Calculated properties

Task: estimate the PET-MAD-S 1.6 (machine-learned potential) result for MoTi2N3 (space group P-3m1).
Answer: bulk modulus 270 GPa

Task: estimate the PET-MAD-S 1.6 (machine-learned potential) result for magnesia (space group P42/mnm) (using the ZnO cell parameters).
Answer: bulk modulus 116 GPa
As measured, unstrained MgO (periclase, Fm-3m) has a bulk modulus of 162.8 GPa (298 K, adiabatic, Voigt-Reuss-Hill average).

Q: What does DFT (LDA) give for Y3InN4 (space group Pm-3m) (using the Sc3InN4 cell parameters)?
A: The bulk modulus is 378 GPa.

Task: estimate the DFT-PBEsol result for B2 YRh.
Answer: bulk modulus 122 GPa

Task: estimate the PET-OMat-S (machine-learned potential) result for ScPd3 (space group Pm-3m) (using the LaPd3 cell parameters).
Answer: bulk modulus 59 GPa

Task: estimate the SevenNet-0+D3(BJ) (machine-learned potential) result for Cd2HgF6 (space group C2/m).
Answer: bulk modulus 85 GPa

Task: estimate the DFT-PBEsol result for silver(I) tetrafluoroborate (space group Cmcm).
Answer: bulk modulus 32 GPa

Task: estimate the r2SCAN+rVV10 result for In3P2As (space group P3m1).
Answer: bulk modulus 68 GPa